Computed values

r²SCAN run on sulfur segregated at the Cu(111)∥W(110) coincidence interface, most stable solute site, one solute atom every 1.11 nm², 10:8 match of surface cells, rotated 5.3°, W strained -0.3% and -2.3% in-plane (remark: an idealized interface, with no sites tried inside the W) finished: minimum S-Cu distance from the solute = 2.35 Å, minimum S-W distance from the solute = 2.46 Å, Bader charge of solute S = -0.86 e, S solute Voronoi volume = 12.5 Å^3